DFT results

At the r²SCAN+rVV10 level, the reaction Al* + F* + H2(g) → AlH* + HF(g) at a top Al atom (originally bonded to 5 F) on α-AlF₃(112̄0) (periodic surface cell, 1.39 nm² in area) (remark: not checked against measurements) shows a reaction energy of the ligand's uptake of 1.78 eV.
According to r²SCAN+rVV10, the reaction Hf(hfac)2* + Cl* + Hhfac(g) → Hf(hfac)3* + HCl(g) at a top Hf atom (originally bonded to 4 O and 3 Cl) on chlorinated monoclinic HfO2(-111), with 9.2 Cl per nm² (1.31 nm² cell) (remark: not checked against measurements; a state may be metastable; crowded by its periodic images; includes the strain of a crowded layer; may include a rearrangement of the surface) has a reaction energy of the ligand's uptake of -0.26 eV.
According to r²SCAN+rVV10, the reaction ZrBr3* + F* + HBr(g) → ZrBr4* + HF(g) at a top Zr atom (originally bonded to already come out onto the surface, 6.4 Å from its site, and has 6 F) on fluorinated m-ZrO₂(1̄11) with 18.0 F/nm² (surface: rebuilt, cell area: 1.33 nm²) (remark: not checked against measurements; a state may be metastable; includes a rearrangement of the surface; the surface has many rebuilt forms, and lower ones may exist; the surface is metastable, as it has a lower form) has a reaction energy of the ligand's uptake of 0.46 eV.
At the ωB97M-V//r²SCAN+rVV10 level, the reaction Ti(hfac)* + F* + Hhfac(g) → Ti(hfac)2* + HF(g) at a top Ti atom (originally bonded to 4 O and 2 F) on anatase TiO₂(101) covered with 10.3 F per nm² (periodic surface cell, 1.16 nm² in area) (remark: not checked against measurements; a state may be metastable; crowded by its periodic images) shows a reaction energy of the ligand's uptake of 0.98 eV.
At the RPBE//r²SCAN+rVV10 level, the reaction Ga(CH3)* + F* + Al(CH3)3(g) → Ga(CH3)2* + AlF(CH3)2(g) at the added Ga atom (originally bonded to 6 F) on GaF₃(011̄2) with an extra GaF₃ formula unit (periodic surface cell, 2.01 nm² in area) (remark: not checked against measurements; a state may be metastable) shows a reaction energy of the ligand's uptake of -1.36 eV.
According to RPBE//r²SCAN+rVV10, the reaction Ca* + F* + CH3COOH(g) → Ca(CH3COO)* + HF(g) at a top Ca atom (originally bonded to 7 F) on CaF₂(111) (periodic surface cell, 1.52 nm² in area) (remark: not checked against measurements) has a reaction energy of the ligand's uptake of 0.48 eV.
According to r²SCAN+rVV10, the reaction Co(HCOO)* + HCOOH(g) → Co(HCOO)2* + H* (on O) at a top Co atom (originally bonded to 5 O) on clean CoO(100) surface (periodic surface cell, 1.42 nm² in area) (remark: not checked against measurements; a structure isn't fully relaxed) has a reaction energy of the ligand's uptake of -1.44 eV.
According to r²SCAN+rVV10, the reaction Zr* + F* + C2H6(g) → Zr(C2H5)* + HF(g) at a top Zr atom (originally bonded to already come out onto the surface, 6.4 Å from its site, and has 6 F) on fluorinated m-ZrO₂(1̄11) with 18.0 F/nm² (surface: rebuilt, cell area: 1.33 nm²) (remark: not checked against measurements; includes a rearrangement of the surface; the surface has many rebuilt forms, and lower ones may exist; the surface is metastable, as it has a lower form) has a reaction energy of the ligand's uptake of 2.26 eV.